low-density amorphous InGaZnO₄ (5.53 g/cm³), O atom (bonded to 1 Ga and 3 Zn; 2.75 Å from the defect) at an O vacancy holding one H (charge +1; as H on metal; the missing O was bonded to 1 In, 1 Ga and 1 Zn; nearest metals Ga at 1.7 Å, Zn at 2.0 Å, In at 2.3 Å, Ga at 2.8 Å and Ga at 3.3 Å) by r2SCAN meta-GGA (remark: not checked against measurements; a learned potential made the glass; includes a lasting rearrangement of the glass; without the cell's charged background, about 0.2 eV higher per unit of positive charge; with the core hole its sign may differ) -> initial-state O 1s core-level binding energy shift relative to the O average in the defect-free film 0.49 eV, change in the atom's initial-state O 1s binding energy on introducing the defect 0.23 eV